DFT results

With r2SCAN meta-GGA, we obtain for the (100) surface of ZnGaON (Pca21) (ending in ZnGaON over ZnGaON, from the bulk band edges) an ionization potential (IP) of 6.08 eV.
With HSE06 hybrid DFT, we obtain for a (110)-oriented MgAlF₅ surface (Immm) (outermost layer a half-occupied layer of F, subsurface F and MgAlF₂, from the bulk band edges) an ionization potential (IP) of 11.26 eV.
With r2SCAN meta-GGA, we obtain for a (101̄0)-oriented RbScCr₂O₈ surface (P3̄m1) (outermost layer O (out of CrO₂), subsurface CrO (out of CrO₂) and 2 O, from the bulk band edges) an ionization potential (IP) of 9.03 eV.
With r²SCAN+rVV10, we obtain for a (101̄)-oriented Sb₃AsSe₆ surface (P2₁/m) (outermost layer Se, subsurface As, Se and Sb, from the bulk band edges) an ionization potential (IP) of 4.89 eV.
Calculations on a (100)-oriented Ba₂ZnTeO₆ surface (Fm3̄m) (outermost layer O, subsurface 2 Ba, from the bulk band edges) with HSE06 hybrid DFT yield an ionization potential (IP) of 4.77 eV.
Calculations on a (010) slab of InTeCl (indium telluride chloride) (P2₁/c) (outermost layer Cl, subsurface In, from the bulk band edges) with r²SCAN+rVV10 yield an ionization potential (IP) of 7.05 eV.
With HSE06 hybrid DFT, we obtain for a (001)-oriented Bi₂OSe₂ surface (P4/nmm) (outermost layer Se, subsurface Bi, from the bulk band edges) an ionization potential (IP) of 5.65 eV.
Calculations on a (112̄0)-oriented hexagonal antiperovskite Ba₃BiN surface (outermost layer Ba, subsurface BaBiN, from the bulk band edges) with r²SCAN+rVV10 yield an ionization potential (IP) of 2.24 eV.
Calculations on the (001) surface of YAgSe2 (P-421m) (ending in 2 Se over Y, from the bulk band edges) with HSE06 hybrid DFT yield an ionization potential (IP) of 5.41 eV.
With r2SCAN meta-GGA, we obtain for a (101)-oriented BaLa₂ZnS₅ surface (I4/mcm) (outermost layer a half-occupied layer of S, subsurface S and La, from the bulk band edges) an ionization potential (IP) of 5.85 eV.
Calculations on a (0001)-oriented calcite calcium carbonate surface (outermost layer a half-occupied layer of Ca, subsurface CO₃, from the bulk band edges) with r2SCAN meta-GGA yield an ionization potential (IP) of 5.79 eV.
With HSE06 hybrid DFT, we obtain for a (110)-oriented Ag₂Al₂TeSe₃ surface (C2) (outermost layer Ag, subsurface Se, from the bulk band edges) an ionization potential (IP) of 5.91 eV.
With r²SCAN+U, we obtain for a (110)-oriented KTl₂MoF₆ surface (Fm3̄m) (outermost layer 2 F, subsurface KTl₂MoF₂, from the bulk band edges) an ionization potential (IP) of 5.00 eV.
With r2SCAN meta-GGA, we obtain for a (111̄)-oriented Li₄Sr₃Si₂N₆ surface (C2/m) (outermost layer Li, subsurface LiSrN, from the bulk band edges) an ionization potential (IP) of 2.56 eV.
With HSE06 hybrid DFT, we obtain for the (010) surface of MgB2C2 (Pnnm) (ending in half a plane of Mg over BC, from the bulk band edges) an ionization potential (IP) of 2.38 eV.
Calculations on a (101)-oriented Cs₃CdCl₅ surface (I4/mcm) (outermost layer a half-occupied layer of Cl, subsurface Cs, from the bulk band edges) with HSE06 hybrid DFT yield an ionization potential (IP) of 7.27 eV.